DFT results

methylated amorphous SiO2 with 2.8 Si-CH3/nm² and 1.4 OH/nm² (model of SiOCH), reaction OH* + HCOOH → O2CH* + H2O, A = 1.45 nm², P = 10 Pa | transition-state theory on HSE06-D3(BJ)//r2SCAN+rVV10 (remark: not checked against measurements; one patch of a glass that a learned potential made; the slab may have a lower form) | Arrhenius activation energy for desorption of the gaseous product at 250 °C 0.23 eV | base-10 logarithm of the product desorption rate constant in s⁻¹ at 250 °C 12.7
β-Si3N4(0001) surface with OH and NH densities of 6.0 and 6.0 nm⁻², respectively, reaction O-H* + Ru(EtCp)2 → O-Ru(EtCp)* + EtCpH (Ru(EtCp)2 = bis(ethylcyclopentadienyl)ruthenium) at a full inhibitor layer of bis(dimethylamino)dimethylsilane (bound by SiMe2(NMe2)2 + H* → SiC4H12N* + C2H7N; 2.0 per nm²), less one molecule per cell,, A = 1.50 nm², P = 10 Pa | transition-state theory on r2SCAN+rVV10 (remark: not checked against measurements; the slab has a lower form; with estimated vibrations) | Arrhenius activation energy for desorption of the gaseous product at 250 °C 1.52 eV | log10(ν_des / s⁻¹) of the gaseous product at 250 °C 19.7 | base-10 logarithm of the product desorption rate constant in s⁻¹ at 250 °C 5.0
amorphous Al2O3 with 7.2×10¹⁴ OH/cm², reaction OH* + Si(nBu)(OH)3 → C4H11O3Si* + H2O (Si(nBu)(OH)3 = butyltrihydroxysilane), A = 1.11 nm², P = 10 Pa | transition-state theory on r2SCAN+rVV10 (remark: not checked against measurements; one patch of a glass that a learned potential made; the slab has a lower form; with estimated vibrations) | Arrhenius activation energy for desorption of the gaseous product at 250 °C 0.99 eV | log10(ν_des / s⁻¹) of the gaseous product at 250 °C 16.2 | base-10 logarithm of the product desorption rate constant in s⁻¹ at 250 °C 6.7
amorphous HfO2 with 6.7 OH per nm², reaction OH* + Hhfac → hfac* + H2O (Hhfac = hexafluoroacetylacetone (enol)), 1.19 nm² cell, gas at 10 Pa | transition-state theory on r2SCAN+rVV10 (remark: not checked against measurements; one patch of a glass that a learned potential made; other bonds change too; with estimated vibrations) | Arrhenius activation energy for desorption of the gaseous product at 250 °C 1.85 eV | log10(ν_des / s⁻¹) of the gaseous product at 250 °C 15.2 | base-10 logarithm of the product desorption rate constant in s⁻¹ at 250 °C -2.6